DFT results

an N dangling bond (backed by three Ga) with O in place of the N near the interface of SiO2 on the polar faces of GaN (1.0 Å into the GaN from interface 2, the N face, (000-1), of GaN against SiO2) was studied in r²SCAN (remark: one site in one model; shallow levels aren't counted), where its thermodynamically stable charge state for all Fermi levels in the GaN gap equals 0.00 e. Within HSE, an N vacancy with added O near the interface of pseudomorphic Al0.25Ga0.75N on GaN(0001) (1.6 Å into the GaN from interface 1, the Ga face, (0001), of GaN against Al0.25Ga0.75N) (remark: one site in one model; shallow levels aren't counted) is found to have a thermodynamically stable charge state for all Fermi levels in the GaN gap of 1 e.